Compound, Space group, System, Functional, Remark, Result
Fe2Ni, Fd-3m, -, DFT-PBE, doubtful, energy difference ΔE with respect to the I4/mmm phase 185.0 meV/atom
LaTaO4, P-4m2, -, DFT-PBEsol, doubtful, average electron effective mass 0.84 m₀
Pt4GeSi, P-6m2, -, DFT (r2SCAN), -, density of electronic states g(E) within roughly 0.2 eV on either side of the Fermi level 0.428 states/eV per atom
GaAlP2, Cm, Cm order with 50% unlike pairs, LAK, doubtful: it includes the strain energy of another functional's geometry, relative energy vs. the Cm ordering with 44% heteroatomic pairs 0.153 meV/atom